We ran ωB97X-D3(BJ) on the proton-transfer transition state of the gas-phase ligand exchange Co(CH2CHCH2)(CO)3 + HN(CH3)2 → Co(N(CH3)2)(CO)3 + CH3CHCH2 (singlet path) and found that its forming H–C bond length is 1.33 Å and its Mayer bond order of the forming H-C bond is 0.66.